1. skutterudite CoAs$_{3}$, on the r2SCAN structure: CAM-B3LYP calculated minimum direct energy gap 2.85 eV [experiment: band gap = 0.18 eV (skutterudite, polycrystal, hot-pressed, resistivity)]
2. Ce$_{3}$Ga$_{3}$Ge$_{2}$O$_{10}$S$_{3}$ (#190), on the r2SCAN structure: PBE0 calculated minimum direct energy gap 3.92 eV